Relaxed structures from a DFT study of Pd on Si's site at the 90° Shockley partial in Si (Fd-3m)

They can include metastable forms and reference structures, such as a clean host or a free molecule. Learned potentials proposed many of the starting structures, and made any amorphous part.

The defect in the dipole's cell (PdSi575, charge -1, net moment 1 μB), relaxed in r2SCAN:
576
Lattice="18.8433 -18.9121 -0.0004 21.0148 18.9121 -0.0003 0 0 15.3992" pbc="T T T"
Si 16.451 -12.989 0.045
Si 23.082 -12.99 0.046
Si 18.667 -12.201 0.039
Si 25.255 -12.154 0.04
Si 11.933 -9.84 0.03
Si 18.64 -9.839 -0.001
Si 14.171 -9.041 -0.001
Si 9.704 -5.785 0.047
Si 30.744 3.408 0.047
Si 30.727 5.813 0.035
Si 32.954 6.677 0.044
Si 26.256 9.052 0.003
Si 28.494 9.859 0.032
Si 15.159 12.171 0.032
Si 21.749 12.212 0.036
Si 17.333 13.002 0.037
Si 23.965 13 0.047
Si 21.002 -16.15 0.099
Si 16.542 -15.351 0.086
Si 7.473 -6.654 0.051
Si 9.695 -3.369 0.068
Si 31.785 -2.885 0.06
Si 5.062 -2.746 0.107
Si 35.343 2.757 0.098
Si 8.646 2.897 0.13
Si 4.336 3.569 0.101
Si 17.229 15.355 0.086
Si 23.864 15.36 0.089
Si 19.406 16.163 0.094
Si 37.918 -0.392 0.184
Si 2.472 0.404 0.189
Si 35.649 0.395 0.239
Si 31.302 -0.604 0.258
Si 4.731 -0.391 0.258
Si 9.09 0.619 0.533
Si 11.361 0.629 1.425
Pd 29.359 -0.422 1.637
Si 15.753 -0.395 1.694
Si 24.726 0.384 1.708
Si 26.5 -3.55 1.846
Si 13.152 -3.471 1.825
Si 19.912 -3.539 1.833
Si 15.454 -2.74 1.822
Si 22.15 -2.735 1.827
Si 22.448 -0.387 1.759
Si 18.018 0.394 1.758
Si 18.293 2.744 1.82
Si 24.995 2.734 1.827
Si 11.777 2.91 1.786
Si 20.531 3.547 1.833
Si 27.299 3.458 1.836
Si 13.993 3.596 1.806
Si 14.053 5.935 1.845
Si 15.293 -9.838 1.928
Si 21.951 -9.841 1.921
Si 28.518 -9.796 1.87
Si 17.525 -9.054 1.918
Si 24.146 -9.028 1.914
Si 30.722 -6.779 1.86
Si 17.563 -6.69 1.878
Si 24.18 -6.682 1.879
Si 13.086 -5.852 1.88
Si 19.797 -5.899 1.872
Si 26.384 -5.895 1.862
Si 28.674 -2.721 1.852
Si 27.345 5.844 1.885
Si 20.635 5.907 1.87
Si 16.26 6.703 1.867
Si 22.869 6.698 1.88
Si 9.684 6.8 1.863
Si 16.279 9.048 1.905
Si 22.898 9.062 1.918
Si 11.899 9.816 1.866
Si 25.13 9.847 1.93
Si 18.475 9.855 1.916
Si 17.685 -16.142 2.017
Si 19.884 -15.349 2.015
Si 13.082 -13.018 1.976
Si 19.783 -12.993 1.97
Si 15.31 -12.21 1.964
Si 21.982 -12.196 1.964
Si 10.813 -9.023 1.957
Si 10.827 -6.618 1.96
Si 32.897 -5.966 1.954
Si 6.316 -5.884 1.98
Si 32.825 -3.632 2.008
Si 6.242 -3.512 2.019
Si 34.961 -2.762 2.016
Si 8.464 -2.647 2.029
Si 31.927 2.659 2.007
Si 5.435 2.769 2.037
Si 34.156 3.52 2.009
Si 7.565 3.66 2.042
Si 7.506 5.992 1.97
Si 29.597 6.628 1.954
Si 29.609 9.033 1.957
Si 18.434 12.21 1.956
Si 25.104 12.219 1.965
Si 20.632 13.004 1.966
Si 20.524 15.36 2.01
Si 22.722 16.153 2.02
Si 1.396 -0.399 2.105
Si 38.999 0.409 2.097
Si 34.504 -0.43 2.152
Si 5.801 0.422 2.207
Si 32.157 0.299 2.26
Si 8.083 -0.309 2.392
Si 12.379 -0.303 3.421
Si 27.944 0.246 3.45
Si 14.675 0.406 3.594
Si 29.626 -3.746 3.734
Si 25.412 -2.745 3.741
Si 12.027 -2.644 3.742
Si 19.098 -0.4 3.689
Si 25.69 -0.399 3.672
Si 21.358 0.405 3.691
Si 15.002 2.75 3.722
Si 17.226 3.538 3.748
Si 10.775 3.759 3.737
Si 18.635 -9.845 3.848
Si 25.225 -9.824 3.842
Si 20.85 -9.051 3.84
Si 14.165 -9.049 3.849
Si 27.421 -9.048 3.799
Si 14.198 -6.667 3.809
Si 20.883 -6.694 3.802
Si 27.425 -6.729 3.784
Si 29.641 -6.05 3.783
Si 16.454 -5.901 3.798
Si 23.095 -5.891 3.796
Si 16.558 -3.538 3.753
Si 23.199 -3.538 3.762
Si 18.822 -2.751 3.753
Si 28.363 2.595 3.769
Si 21.621 2.757 3.754
Si 23.884 3.54 3.755
Si 17.327 5.895 3.787
Si 23.977 5.905 3.799
Si 10.78 6.064 3.776
Si 12.999 6.743 3.774
Si 19.542 6.699 3.798
Si 26.231 6.672 3.811
Si 12.998 9.063 3.792
Si 19.57 9.058 3.835
Si 26.256 9.054 3.849
Si 15.194 9.841 3.831
Si 21.785 9.851 3.846
Si 21.001 -16.151 3.948
Si 16.538 -15.354 3.932
Si 16.447 -12.993 3.893
Si 23.08 -12.992 3.895
Si 18.663 -12.205 3.888
Si 25.253 -12.158 3.889
Si 11.925 -9.852 3.88
Si 7.474 -6.654 3.9
Si 9.705 -5.785 3.896
Si 9.696 -3.368 3.917
Si 35.338 2.755 3.939
Si 30.692 3.359 3.905
Si 30.705 5.782 3.891
Si 32.936 6.658 3.896
Si 28.493 9.859 3.88
Si 15.156 12.177 3.871
Si 21.75 12.212 3.884
Si 17.331 13.005 3.884
Si 23.965 13 3.895
Si 17.225 15.359 3.933
Si 23.865 15.36 3.937
Si 19.403 16.164 3.938
Si 31.75 -2.881 3.962
Si 5.062 -2.746 3.956
Si 37.896 -0.394 4.009
Si 2.472 0.403 4.035
Si 35.616 0.39 4.046
Si 8.648 2.897 3.979
Si 4.335 3.568 3.95
Si 4.731 -0.391 4.107
Si 31.234 -0.611 4.322
Si 9.092 0.619 4.383
Si 28.99 -0.617 5.305
Si 11.364 0.629 5.276
Si 15.753 -0.394 5.544
Si 22.39 -0.385 5.638
Si 18.017 0.393 5.609
Si 24.634 0.409 5.598
Si 11.779 2.911 5.636
Si 28.52 -9.798 5.72
Si 30.735 -6.79 5.715
Si 17.56 -6.692 5.729
Si 24.163 -6.696 5.725
Si 13.085 -5.852 5.729
Si 19.792 -5.901 5.723
Si 26.367 -5.926 5.704
Si 26.427 -3.589 5.67
Si 13.152 -3.471 5.675
Si 19.901 -3.542 5.687
Si 28.641 -2.906 5.651
Si 15.454 -2.74 5.672
Si 22.135 -2.737 5.682
Si 18.293 2.743 5.669
Si 24.969 2.752 5.689
Si 20.53 3.548 5.682
Si 27.268 3.488 5.684
Si 13.995 3.596 5.656
Si 14.055 5.935 5.695
Si 20.635 5.908 5.719
Si 27.331 5.866 5.741
Si 16.261 6.703 5.715
Si 22.868 6.698 5.728
Si 9.686 6.798 5.714
Si 11.904 9.807 5.72
Si 13.084 -13.018 5.824
Si 19.781 -12.995 5.818
Si 15.311 -12.21 5.813
Si 21.979 -12.2 5.813
Si 15.292 -9.839 5.778
Si 21.945 -9.846 5.77
Si 17.524 -9.055 5.768
Si 10.811 -9.023 5.806
Si 24.14 -9.04 5.763
Si 10.827 -6.618 5.809
Si 32.911 -5.977 5.806
Si 6.316 -5.884 5.829
Si 7.507 5.992 5.82
Si 29.59 6.629 5.805
Si 16.279 9.049 5.751
Si 29.607 9.034 5.806
Si 22.898 9.062 5.766
Si 25.13 9.848 5.778
Si 18.476 9.854 5.764
Si 18.434 12.21 5.802
Si 25.104 12.22 5.814
Si 20.632 13.005 5.813
Si 17.683 -16.143 5.863
Si 19.882 -15.351 5.863
Si 32.846 -3.644 5.865
Si 6.242 -3.511 5.867
Si 34.975 -2.757 5.87
Si 8.465 -2.647 5.878
Si 1.388 -0.399 5.945
Si 38.985 0.406 5.929
Si 31.943 2.66 5.857
Si 5.436 2.769 5.885
Si 34.166 3.521 5.855
Si 7.566 3.66 5.891
Si 20.524 15.362 5.855
Si 22.722 16.154 5.867
Si 34.586 -0.411 6.019
Si 5.803 0.422 6.055
Si 8.084 -0.309 6.24
Si 32.298 0.315 6.167
Si 12.382 -0.302 7.272
Si 28.032 0.309 7.303
Si 14.68 0.406 7.448
Si 25.742 -0.395 7.477
Si 27.421 -9.051 7.648
Si 27.423 -6.732 7.631
Si 29.643 -6.056 7.631
Si 16.453 -5.901 7.649
Si 23.1 -5.887 7.645
Si 29.644 -3.752 7.597
Si 16.554 -3.538 7.606
Si 23.204 -3.53 7.609
Si 18.815 -2.751 7.609
Si 25.425 -2.741 7.589
Si 12.028 -2.644 7.593
Si 19.078 -0.399 7.552
Si 21.326 0.411 7.565
Si 28.388 2.655 7.599
Si 15.003 2.75 7.573
Si 21.61 2.761 7.611
Si 17.228 3.537 7.598
Si 23.87 3.552 7.616
Si 10.774 3.757 7.587
Si 17.328 5.893 7.636
Si 10.78 6.062 7.627
Si 13 6.738 7.626
Si 19.543 6.697 7.649
Si 13.002 9.058 7.646
Si 16.452 -12.989 7.743
Si 23.08 -12.993 7.744
Si 18.667 -12.202 7.738
Si 25.254 -12.16 7.739
Si 11.928 -9.847 7.73
Si 18.637 -9.842 7.698
Si 25.225 -9.826 7.692
Si 14.167 -9.047 7.698
Si 20.852 -9.049 7.69
Si 7.473 -6.651 7.75
Si 14.198 -6.666 7.659
Si 20.885 -6.69 7.652
Si 9.705 -5.784 7.746
Si 30.714 5.796 7.74
Si 23.97 5.915 7.655
Si 26.222 6.687 7.666
Si 32.945 6.665 7.745
Si 19.571 9.056 7.684
Si 26.251 9.065 7.704
Si 15.198 9.834 7.682
Si 21.786 9.85 7.696
Si 28.492 9.862 7.73
Si 15.166 12.168 7.723
Si 21.75 12.211 7.733
Si 17.338 13.002 7.734
Si 23.965 13 7.744
Si 21.001 -16.152 7.795
Si 16.547 -15.349 7.782
Si 9.696 -3.367 7.768
Si 31.772 -2.889 7.807
Si 5.062 -2.746 7.804
Si 35.35 2.759 7.79
Si 8.647 2.897 7.829
Si 30.721 3.38 7.754
Si 4.335 3.567 7.799
Si 17.237 15.355 7.782
Si 23.865 15.36 7.784
Si 19.413 16.163 7.789
Si 37.931 -0.392 7.869
Si 2.471 0.403 7.876
Si 35.671 0.401 7.917
Si 4.731 -0.391 7.951
Si 31.32 -0.608 8.179
Si 9.09 0.619 8.233
Si 29.069 -0.616 9.137
Si 11.362 0.628 9.125
Si 15.753 -0.394 9.403
Si 24.683 0.405 9.429
Si 26.438 -3.584 9.519
Si 13.152 -3.47 9.527
Si 19.907 -3.539 9.537
Si 28.654 -2.898 9.501
Si 15.455 -2.739 9.526
Si 22.143 -2.734 9.532
Si 22.422 -0.385 9.475
Si 18.018 0.395 9.476
Si 18.292 2.745 9.524
Si 24.978 2.752 9.533
Si 11.778 2.91 9.487
Si 20.528 3.548 9.542
Si 27.277 3.489 9.533
Si 13.993 3.596 9.507
Si 14.054 5.935 9.548
Si 15.294 -9.836 9.628
Si 21.948 -9.843 9.62
Si 28.52 -9.799 9.57
Si 17.526 -9.053 9.618
Si 24.144 -9.036 9.612
Si 30.736 -6.788 9.566
Si 17.562 -6.689 9.579
Si 24.168 -6.692 9.574
Si 13.086 -5.851 9.58
Si 19.795 -5.899 9.573
Si 26.373 -5.923 9.553
Si 20.633 5.909 9.574
Si 27.337 5.868 9.583
Si 16.262 6.699 9.565
Si 22.867 6.7 9.587
Si 9.685 6.797 9.563
Si 16.282 9.042 9.601
Si 22.897 9.064 9.62
Si 11.904 9.808 9.569
Si 18.477 9.852 9.614
Si 25.127 9.853 9.632
Si 17.691 -16.14 9.713
Si 19.888 -15.348 9.713
Si 13.089 -13.014 9.674
Si 19.785 -12.992 9.668
Si 15.316 -12.207 9.663
Si 21.982 -12.197 9.663
Si 10.813 -9.021 9.656
Si 10.827 -6.616 9.659
Si 32.917 -5.986 9.653
Si 6.314 -5.882 9.68
Si 32.859 -3.655 9.714
Si 6.24 -3.51 9.717
Si 34.987 -2.76 9.717
Si 8.463 -2.646 9.728
Si 31.956 2.661 9.709
Si 5.434 2.769 9.735
Si 34.177 3.526 9.705
Si 7.564 3.659 9.741
Si 7.506 5.991 9.67
Si 29.595 6.635 9.654
Si 29.608 9.039 9.655
Si 18.439 12.206 9.653
Si 25.101 12.223 9.667
Si 20.637 13.002 9.664
Si 20.531 15.359 9.706
Si 22.728 16.153 9.717
Si 1.408 -0.398 9.797
Si 39.018 0.412 9.782
Si 34.621 -0.41 9.87
Si 5.796 0.421 9.905
Si 32.341 0.318 10.031
Si 8.08 -0.309 10.091
Si 12.376 -0.303 11.122
Si 28.07 0.32 11.129
Si 25.78 -0.393 11.321
Si 14.67 0.406 11.298
Si 25.44 -2.737 11.44
Si 12.026 -2.644 11.443
Si 19.112 -0.399 11.406
Si 21.38 0.403 11.424
Si 15.001 2.749 11.424
Si 28.402 2.662 11.447
Si 10.773 3.758 11.437
Si 18.641 -9.838 11.548
Si 25.226 -9.824 11.542
Si 14.17 -9.043 11.549
Si 20.856 -9.045 11.541
Si 27.423 -9.048 11.497
Si 14.202 -6.663 11.51
Si 20.891 -6.687 11.502
Si 27.428 -6.728 11.482
Si 29.646 -6.047 11.481
Si 16.458 -5.898 11.499
Si 23.105 -5.883 11.495
Si 29.655 -3.741 11.454
Si 16.562 -3.535 11.457
Si 23.216 -3.525 11.459
Si 18.827 -2.749 11.461
Si 21.623 2.757 11.462
Si 17.224 3.539 11.451
Si 23.886 3.539 11.472
Si 17.325 5.896 11.489
Si 23.977 5.905 11.506
Si 10.779 6.063 11.477
Si 12.997 6.743 11.477
Si 19.54 6.699 11.501
Si 26.23 6.676 11.517
Si 12.998 9.064 11.5
Si 19.57 9.058 11.537
Si 15.2 9.827 11.529
Si 21.785 9.852 11.549
Si 21.001 -16.151 11.648
Si 16.555 -15.344 11.632
Si 16.457 -12.985 11.593
Si 23.081 -12.991 11.595
Si 18.672 -12.199 11.588
Si 25.254 -12.158 11.589
Si 11.931 -9.843 11.579
Si 7.472 -6.651 11.599
Si 9.704 -5.784 11.596
Si 9.694 -3.368 11.617
Si 35.361 2.764 11.64
Si 30.731 3.389 11.6
Si 30.718 5.804 11.588
Si 32.949 6.67 11.594
Si 26.254 9.058 11.552
Si 28.492 9.863 11.58
Si 15.17 12.157 11.57
Si 21.749 12.213 11.587
Si 17.34 12.998 11.583
Si 23.965 13.002 11.598
Si 17.243 15.35 11.631
Si 23.864 15.361 11.639
Si 19.418 16.161 11.637
Si 31.791 -2.895 11.65
Si 5.062 -2.746 11.656
Si 37.958 -0.391 11.712
Si 2.47 0.403 11.737
Si 8.646 2.897 11.679
Si 4.335 3.568 11.651
Si 4.73 -0.391 11.808
Si 35.713 0.408 11.757
Si 31.352 -0.611 12.012
Si 9.087 0.619 12.083
Si 29.105 -0.595 12.972
Si 11.359 0.628 12.976
Si 15.752 -0.394 13.245
Si 22.488 -0.387 13.344
Si 18.017 0.394 13.313
Si 24.788 0.384 13.323
Si 11.776 2.91 13.337
Si 28.519 -9.794 13.422
Si 30.726 -6.769 13.428
Si 17.568 -6.686 13.429
Si 24.172 -6.688 13.424
Si 13.086 -5.85 13.429
Si 19.803 -5.895 13.424
Si 26.378 -5.916 13.403
Si 26.453 -3.577 13.372
Si 13.152 -3.47 13.375
Si 19.921 -3.535 13.389
Si 28.666 -2.877 13.357
Si 15.454 -2.739 13.373
Si 22.164 -2.732 13.388
Si 18.293 2.744 13.371
Si 24.999 2.739 13.391
Si 20.531 3.548 13.387
Si 27.293 3.472 13.394
Si 13.992 3.596 13.356
Si 14.053 5.935 13.396
Si 20.634 5.908 13.421
Si 27.344 5.857 13.436
Si 16.259 6.704 13.418
Si 22.868 6.698 13.433
Si 9.685 6.801 13.414
Si 11.899 9.823 13.423
Si 13.096 -13.006 13.524
Si 19.783 -12.992 13.52
Si 15.321 -12.201 13.512
Si 21.982 -12.197 13.514
Si 15.298 -9.831 13.478
Si 21.949 -9.842 13.471
Si 10.814 -9.02 13.506
Si 17.53 -9.049 13.468
Si 24.145 -9.033 13.462
Si 10.827 -6.616 13.508
Si 32.919 -6 13.497
Si 6.315 -5.884 13.531
Si 31.97 2.678 13.55
Si 7.506 5.993 13.521
Si 29.597 6.637 13.503
Si 16.279 9.048 13.456
Si 29.609 9.04 13.504
Si 22.898 9.062 13.469
Si 25.13 9.847 13.482
Si 18.475 9.854 13.466
Si 18.435 12.208 13.507
Si 25.103 12.219 13.517
Si 20.633 13.005 13.517
Si 17.686 -16.141 13.568
Si 19.885 -15.349 13.566
Si 32.865 -3.678 13.555
Si 6.241 -3.511 13.569
Si 34.986 -2.766 13.56
Si 8.463 -2.647 13.579
Si 5.435 2.77 13.586
Si 34.186 3.536 13.553
Si 7.565 3.661 13.592
Si 20.526 15.362 13.561
Si 22.723 16.154 13.571
Si 1.397 -0.398 13.658
Si 34.661 -0.411 13.691
Si 38.999 0.409 13.651
Si 32.415 0.346 13.823
Si 5.799 0.422 13.757
Si 8.081 -0.31 13.942
Si 12.378 -0.303 14.971
Si 28.338 0.275 15.072
Si 14.674 0.406 15.144
Si 19.1 -0.399 15.241
Si 25.944 -0.417 15.22
Si 21.36 0.404 15.248
Si 27.423 -9.037 15.349
Si 27.427 -6.715 15.337
Si 29.631 -5.998 15.339
Si 16.457 -5.898 15.348
Si 23.113 -5.88 15.348
Si 29.625 -3.679 15.35
Si 16.56 -3.536 15.303
Si 23.238 -3.523 15.314
Si 18.823 -2.749 15.305
Si 25.472 -2.739 15.308
Si 12.027 -2.644 15.292
Si 28.449 2.646 15.305
Si 15.001 2.75 15.272
Si 21.622 2.757 15.306
Si 17.225 3.539 15.298
Si 23.886 3.54 15.314
Si 10.773 3.758 15.287
Si 17.326 5.896 15.338
Si 10.778 6.063 15.326
Si 12.997 6.742 15.325
Si 19.541 6.699 15.35
Si 12.998 9.063 15.345
Si 25.228 -9.819 15.393
Si 20.856 -9.045 15.391
Si 14.202 -6.662 15.359
Si 20.897 -6.685 15.353
Si 23.977 5.904 15.352
Si 26.232 6.669 15.366
Si 19.57 9.058 15.386
Si 15.195 9.837 15.386
Si 21.785 9.851 15.397
